DFT (PBEsol) run on Ge₄C, (11-20) slab, parent-cubic {110} orientation, thickness of about 7 Å, with replacement of the outermost germanium by tin (remark: doubtful) finished: near-Fermi-level density of states (DOS, window half-width ≈ 0.2 eV) = 0.333 states/eV per atom
HSE06 hybrid DFT run on cubic rubidium manganese iodide Rb₂MnI₆ in Fm-3m, (111)-oriented surface, 12.8 Å slab finished: largest local magnetic moment (spin contribution) = 3.997 μB